* cubic perovskite RbPaO3: r2SCAN+rVV10 heat of formation -3.40 eV/atom
* MgPt2Si (space group P63/mmc): r²SCAN heat of formation -0.80 eV/atom
* RaPTe3 (space group P21/c): r2SCAN+rVV10 heat of formation -0.83 eV/atom
* 2H-WS2: r2SCAN+rVV10 heat of formation -0.89 eV/atom [experiment: formation enthalpy = -259.4 kJ/mol (hexagonal, 298 K)]
* TiV2Ru5Ge2 (space group I4/mmm): r²SCAN heat of formation -0.54 eV/atom
* Cu2ZnSc2S5 (space group R3m): r²SCAN heat of formation -1.38 eV/atom
* Rb2CF6 (space group P-421m): r²SCAN heat of formation -2.37 eV/atom
* wolframite-type MgMoO4: r2SCAN+rVV10 heat of formation -2.53 eV/atom [experiment: MgMoO4 (C2/m): formation enthalpy = -329.9 kcal/mol (298 K)]
* BaNH (space group Cmcm): r2SCAN+rVV10 heat of formation -0.79 eV/atom [experiment: BaNH (Fm-3m): formation enthalpy = -53.8 kcal/mol (298 K)]
* Li7Sr2CuN4 (space group Imm2): r²SCAN heat of formation -0.51 eV/atom
* LuFeCoGe2 (space group I-4m2): r²SCAN heat of formation -0.42 eV/atom
* HgAs2O6 (space group P-31m): r2SCAN+rVV10 heat of formation -1.21 eV/atom